InBN₂ [No. 115] by PET-OMat-S (machine-learned potential) (remark: doubtful: the cell and its end members may not have kept one structure) => energy of mixing ΔE_mix (reference states: BN and InN, both in space group F-43m) 623.2 meV atom⁻¹